Computed values

| Crystal | Space group | Case | Method | Remark | Result |
|---|---|---|---|---|---|
| antifluorite dipotassium oxide | - | V_O⁰ defect, 48 atoms/cell | DFT-r2SCAN | - | mean radial displacement of the defect's first coordination shell (positive outward) 0.213 angstrom; maximum host-atom displacement Δr_max 0.213 angstrom |
| rhombohedral ordered Ge₀.₅Si₂.₅N₄ | R3̄m, #166 | V_Si⁰ defect (4-fold site), 28 atoms/cell | DFT-PBEsol | - | mean radial displacement of the defect's first coordination shell (positive outward) 0.191 angstrom; maximum host-atom displacement Δr_max 0.227 angstrom |
| orthorhombic ScNbB₂ | Pmc2₁, #26 | V_Sc⁰ defect, 32 atoms/cell | DFT-PBE | - | mean radial displacement of the defect's first coordination shell (positive outward) 0.026 angstrom; maximum host-atom displacement Δr_max 0.095 angstrom |
| trigonal Ge₂Sn | P3m1, #156 | V_Ge⁰ defect (site 7 of 8), 36 atoms/cell | DFT-PBE | - | mean radial displacement of the defect's first coordination shell (positive outward) -0.275 angstrom; maximum host-atom displacement Δr_max 0.601 angstrom |
| rhombohedral ordered Na₀.₅Li₀.₅NbO₃ | R3, #146 | Na_Nb⁰ defect (site 2 of 2), 40 atoms/cell | DFT (LDA) | - | mean radial displacement of the defect's first coordination shell (positive outward) 0.218 angstrom; maximum host-atom displacement Δr_max 0.416 angstrom |
| orthorhombic In₃Ga₃PAs₅ | Pmm2, #25 | V_As⁰ defect (site 1 of 3), 24 atoms/cell | DFT-r2SCAN | - | mean radial displacement of the defect's first coordination shell (positive outward) -0.207 angstrom; maximum host-atom displacement Δr_max 0.631 angstrom |
| rhombohedral ordered Ge₀.₂₅Si₀.₇₅ | R3̄m, #166 | V_Si⁰ defect (next to 3 Ge and 1 Si), 32 atoms/cell | DFT-PBE | - | mean radial displacement of the defect's first coordination shell (positive outward) -0.111 angstrom; maximum host-atom displacement Δr_max 0.255 angstrom |
| trigonal HfWN₂ | P3, #143 | V_W⁰ defect (6-fold site), 36 atoms/cell | DFT-PBE | - | mean radial displacement of the defect's first coordination shell (positive outward) 0.091 angstrom; maximum host-atom displacement Δr_max 0.106 angstrom |
| InGaP2 | P3m1 | neutral P vacancy (site 1 of 6), 36-atom cell | DFT-PBE | - | mean radial displacement of the defect's first coordination shell (positive outward) -0.256 angstrom; maximum host-atom displacement Δr_max 0.385 angstrom |
| monoclinic ordered Ga₀.₅Al₁.₅O₃ | Cm, #8 | V_O⁰ defect (site 2 of 6), 30 atoms/cell | DFT-PBE | - | mean radial displacement of the defect's first coordination shell (positive outward) -0.026 angstrom; maximum host-atom displacement Δr_max 0.184 angstrom |
| Pb5CdTe6 | P-1 | neutral Te vacancy (next to 6 Pb), 24-atom cell | DFT-PBE | - | mean radial displacement of the defect's first coordination shell (positive outward) -0.060 angstrom; maximum host-atom displacement Δr_max 0.150 angstrom |
| trigonal ordered AgCl₀.₂₅I₀.₇₅ | P3m1, #156 | V_Ag⁰ defect (site 1 of 4), 32 atoms/cell | PBE+D3(BJ) | - | mean radial displacement of the defect's first coordination shell (positive outward) -0.123 angstrom; maximum host-atom displacement Δr_max 0.219 angstrom |
| rock-salt niobium monocarbide | - | V_C⁰ defect, 32 atoms/cell | DFT-PBE | - | mean radial displacement of the defect's first coordination shell (positive outward) 0.116 angstrom; maximum host-atom displacement Δr_max 0.116 angstrom |
| rhombohedral Hf₂Ti₂CN₃ | R3m, #160 | V_Hf⁰ defect (next to 6 N), 32 atoms/cell | DFT-PBEsol | - | mean radial displacement of the defect's first coordination shell (positive outward) 0.078 angstrom; maximum host-atom displacement Δr_max 0.082 angstrom |
| tetragonal PTO | P4mm, #99 | V_Ti⁰ defect, 30 atoms/cell | DFT-PBEsol | doubtful | mean radial displacement of the defect's first coordination shell (positive outward) 0.328 angstrom |
| trigonal ordered Hf₀.₆Zr₀.₄S₂ | P3̄m1, #164 | V_Hf⁰ defect (site 2 of 2), 45 atoms/cell | PBE+D3(BJ) | - | mean radial displacement of the defect's first coordination shell (positive outward) -0.255 angstrom; maximum host-atom displacement Δr_max 0.948 angstrom |
| Mg2GeSiO6 | R3 | neutral Ge vacancy, 40-atom cell | DFT-PBEsol | - | mean radial displacement of the defect's first coordination shell (positive outward) 0.193 angstrom; maximum host-atom displacement Δr_max 0.332 angstrom |
| MgSnN2 | R3m | neutral Sn vacancy, 64-atom cell | DFT (LDA) | - | mean radial displacement of the defect's first coordination shell (positive outward) 0.255 angstrom; maximum host-atom displacement Δr_max 0.391 angstrom |
| PtTe | R-3m | neutral Pt vacancy, 28-atom cell | DFT-PBEsol | - | mean radial displacement of the defect's first coordination shell (positive outward) -0.326 angstrom; maximum host-atom displacement Δr_max 0.402 angstrom |
| Ga3Al2Sb5 | Cm | neutral Ga vacancy (site 2 of 3), 30-atom cell | DFT-PBEsol | - | mean radial displacement of the defect's first coordination shell (positive outward) -0.351 angstrom; maximum host-atom displacement Δr_max 0.357 angstrom |
| trigonal ordered ZnS₀.₇₅Se₀.₂₅ | P3m1, #156 | V_Zn⁰ defect (site 1 of 4), 32 atoms/cell | DFT (LDA) | - | mean radial displacement of the defect's first coordination shell (positive outward) -0.068 angstrom; maximum host-atom displacement Δr_max 0.121 angstrom |
| chalcopyrite copper gallium selenide | I4̄2d, #122 | Cu_Se⁰ defect, 32 atoms/cell | DFT-PBE | - | mean radial displacement of the defect's first coordination shell (positive outward) 0.025 angstrom; maximum host-atom displacement Δr_max 0.301 angstrom |
| trigonal Sr₃ZrTi₂O₉ | P3̄m1, #164 | V_Sr⁰ defect (site 2 of 2), 30 atoms/cell | DFT (LDA) | doubtful: the cell, or its vacuum, may be too small for this result | mean radial displacement of the defect's first coordination shell (positive outward) 0.054 angstrom |
| monoclinic Si₃CGe₂ | Cm, #8 | V_Si⁰ defect (site 3 of 6), 36 atoms/cell | DFT-PBE | - | mean radial displacement of the defect's first coordination shell (positive outward) -0.369 angstrom; maximum host-atom displacement Δr_max 0.509 angstrom |